Simulation summary

formula  space group  system  functional  theoretical band-gap energy [eV]  experiment
MgZn4S3Se2  R3m  +2.4% uniaxial strain along [1-100]  revTPSS  1.53  -
Mg₆S₃Se₂Te  Cm  -  PBEsol  1.92  -
Al₃As₈B₅  Pm  at 6 GPa  PW91  0.00  -
BaCaHf₂O₆  Pmm2  at 6 GPa  PBE0  6.14  -
ilmenite-type magnesium titanate  -  -  HSE06  5.30  band gap 3.7 eV (geikielite)
HfSe₄Ti  P2₁/m  -  HSE03  0.94  -
LiScS2  P3m1  -1% biaxial strain in the (0001) plane  LDA  0.51  -
CdCl₄Hg  -  two-dimensional crystal  HSE06  4.13  -